Simulation summary

Q: What does PBEsol give for LaLuAl2O6 (I-42m, tetragonal) (+1% (001) biaxial strain)?
A: The effective mass of electrons is 0.74 m_e.

Task: estimate the r2SCAN result for 15R-SiC.
Answer: effective mass of electrons 0.35 m_e
In experiments on SiC (R3m), the electron mass is 1 m_e (15R).

Task: estimate the LDA result for Li2TaNbO6 (P4/mmm).
Answer: effective mass of electrons 0.38 m_e

Task: estimate the PBEsol result for tetragonal ZrO2 (uniaxial strain ε = +1.2% along [110]).
Answer: effective mass of electrons 0.75 m_e

Task: estimate the PBE result for GaAl2N2P (P2_1, monoclinic) (cell parameters taken from GaAl2N2As).
Answer: effective mass of electrons 0.21 m_e

Q: What does PW91 give for CsLi3S2 (P-3m1, trigonal) (-1% (0001) biaxial strain)?
A: The effective mass of electrons is 0.44 m_e.

Task: estimate the LDA result for K6ZnS4 (P63mc).
Answer: effective mass of electrons 0.33 m_e

Q: What does PBEsol give for Al4AsSb3 (I-42m, tetragonal) (-1.2% (001) biaxial strain) (remark: doubtful)?
A: The effective mass of electrons is 0.32 m_e.

Task: estimate the PBEsol result for TaSbO5 (I4mm).
Answer: effective mass of electrons 0.98 m_e

Task: estimate the PBEsol result for Cd2Al3GaS8 (C2, monoclinic) (+1.5% (010) biaxial strain).
Answer: effective mass of electrons 0.25 m_e

Task: estimate the GLLB-SC result for Ge2N2O (Cmc2_1, orthorhombic).
Answer: effective mass of electrons 0.33 m_e

Q: What does AM05 give for RuFe3C4 (R3) (-1.5% biaxial strain in the (11-20) plane) (remark: doubtful: the gap is so narrow that the bands may be inverted)?
A: The effective mass of electrons is 1.35 m_e.

Q: What does LDA give for InGa3P4 (Cm) (+3.6% biaxial strain in the (100) plane)?
A: The effective mass of electrons is 0.10 m_e.

Q: What does WC give for a 2D form of HfS2?
A: The effective mass of electrons is 0.40 m_e.

Q: What does LAK give for AlB5N6 (Amm2, orthorhombic) (4.5 GPa)?
A: The effective mass of electrons is 0.53 m_e.

Q: What does mBJ give for rutile TiO2 (P4_2/mnm, tetragonal) (4.5 GPa) (remark: doubtful)?
A: The effective mass of electrons is 0.82 m_e.
Measurements on TiO2 (anatase, I41/amd) at ambient pressure find an electron mass of 1 m_e (smallest effective mass, slightly oxygen-deficient).